- monoclinic tantalum osmium iridium silicide (TaOsIrSi) (C2/m, No. 12): r2SCAN meta-GGA magnetic moment per atom 0.00 μB per atom
- BaFeO4 (Pnma): r²SCANh magnetic moment per atom 0.00 μB per atom
- GdU4N5 (P21/m): r2SCAN meta-GGA (remark: the magnetic order is undecided) magnetic moment per atom 0.00 μB per atom
- Li2BiFe3O8 (R-3m): r²SCAN+U magnetic moment per atom 0.00 μB per atom
- MnTiCl4 (C2/c): r²SCAN+U magnetic moment per atom 0.00 μB per atom
- monoclinic Nb(BO3)(TeO3) (Pc, No. 7): HSE06 hybrid DFT magnetic moment per atom 0.00 μB per atom
- ZrNbBe2B2 (P63/mmc): r2SCAN meta-GGA magnetic moment per atom 0.00 μB per atom
- ZrTaB8 (Amm2): r2SCAN meta-GGA magnetic moment per atom 0.00 μB per atom
- orthorhombic Yb-Ag compound Yb3Ag4 (Immm, No. 71): r2SCAN meta-GGA magnetic moment per atom 0.00 μB per atom
- tetragonal magnesium gold phosphide (Mg5Au2P4) (P-42m, No. 111): DFT (PBE) magnetic moment per atom 0.00 μB per atom
- LaRhIn2 (Cmcm): DFT (PBEsol) magnetic moment per atom 0.00 μB per atom
- hexagonal cesium rubidium lutetium oxide (CsRbLu2O4) (P-6m2, No. 187): r²SCAN+rVV10 magnetic moment per atom 0.00 μB per atom